| compound | space group | case | functional | result |
|---|---|---|---|---|
| Cu2MgSiS4 | Pmn21 | interstitial Zn | the study of a defect (r²SCAN, against HSE06's band edges) | defect's formation energy in mid-gap, under the growth that favours it 3.98 eV; interstitial's formation energy in mid-gap, from its element 2.83 eV |
| monoclinic iridium silicide Ir3Si5 | P21/c | hydrogen interstitial | the study of a defect (r²SCAN, against HSE06's band edges) | defect's formation energy in mid-gap, under the growth that favours it 1.54 eV |
| tetragonal In2TeSe4 | I4/m | substitutional antimony impurity at the tellurium site | the study of a defect (r²SCAN+rVV10, against HSE06's band edges) | defect's formation energy in mid-gap, under the growth that favours it 0.98 eV |
| cubic In4AsP3 | P-43m | hydrogen interstitial | the study of a defect (r²SCAN+rVV10, against HSE06's band edges) | defect's formation energy in mid-gap, under the growth that favours it 1.47 eV |
| monoclinic Cd2Ge2AsP3 | C2 | lithium interstitial | the study of a defect (r²SCAN, against HSE06's band edges) | defect's formation energy in mid-gap, under the growth that favours it 0.68 eV; interstitial's formation energy in mid-gap, from its element -0.61 eV |
| rhombohedral zinc beryllium sulfide Zn3BeS4 | R3m | substitutional oxygen impurity at the sulfur site | the study of a defect (r²SCAN, against HSE06's band edges) | defect's formation energy in mid-gap, under the growth that favours it 2.06 eV |
| antifluorite Mg2C | - | hydrogen interstitial | the study of a defect (r²SCAN, against HSE06's band edges) | defect's formation energy in mid-gap, under the growth that favours it 0.69 eV |
| cubic cadmium beryllium selenide Cd3BeSe4 | P-43m | substitutional tin impurity at the selenium site | the study of a defect (r²SCAN+rVV10, against HSE06's band edges) | defect's formation energy in mid-gap, under the growth that favours it 2.17 eV |
| cubic samarium copper antimonide Sm3Cu3Sb4 | I-43d | nickel interstitial | the study of a defect (r²SCAN, against HSE06's band edges) | defect's formation energy in mid-gap, under the growth that favours it 1.24 eV; interstitial's formation energy in mid-gap, from its element 0.92 eV |
| rhombohedral lanthanum tin oxide La3SnO6 | R-3 | interstitial oxygen | the study of a defect (r²SCAN, against HSE06's band edges) | defect's formation energy in mid-gap, under the growth that favours it -0.94 eV; interstitial's formation energy in mid-gap, from its element -4.08 eV; defect's formation energy in mid-gap on its cheapest site, under the growth that favours it -0.94 eV |
| monoclinic yttrium aluminum nitride YAl3N4 | Cm | substitutional chromium impurity at the aluminum site | the study of a defect (r²SCAN, against HSE06's band edges) | defect's formation energy in mid-gap, under the growth that favours it 0.68 eV |
| corundum-type Mg4Ta2O9 | - | copper interstitial | the study of a defect (r²SCAN, against HSE06's band edges, with one trapped carrier's self-interaction removed) | defect's formation energy in mid-gap, under the growth that favours it 2.42 eV; interstitial's formation energy in mid-gap, from its element 2.42 eV |